Simulation summary

compound	case	theory	remark	Ge-O distance at the transition state (a bond that the reaction forms) [Å]	Ge-H distance at the transition state (a bond that the reaction forms) [Å]	scissile O–H bond length in the transition structure [Å]	scissile Ge–Ge bond length in the transition-state geometry [Å]	lower bound on the imaginary frequency of the transition state [cm-1]
Si0.5Ge0.5(100)-(2×1), with one H on each dimer atom	etch step (*Ge)(*Si)(*SiH)Ge(OH) + H2O(g) → (*Si)(*SiH)Ge(OH)2 + *GeH (H2O breaking the Ge-Ge back bond), at the Ge that starts bonded to O at 1.81, Si at 2.40, Si at 2.47 and Ge at 2.45 Å, whose 2.45 Å bond breaks, 1.22 nm² cell	r²SCAN+rVV10	one random arrangement of the alloy	1.93	1.81	1.21	3.35	791